Crystal & Symmetry & Case & Theory & Result \\
\hline
Al$_{5}$C$_{3}$N & P6$_{3}$mc, no. 186 & (10$\bar{1}$0) in-plane biaxial strain of -3% & PET-MAD-S 1.6 (machine-learned potential) & total energy per atom referenced to zero strain 23.40 meV per atom; average of the two in-plane principal stresses (tension taken as positive) -11.49 GPa \\
ScTi2TaO8 & I-4m2 & - & DFT (r2SCAN) & effective mass of electrons 1.05 m_0 \\